Calculated properties

[HISS] Ba3Zn2P4 [C2/m]: calculated minimum direct band gap = 0.560 eV, mh* (harmonic average over directions) = 0.327 m_0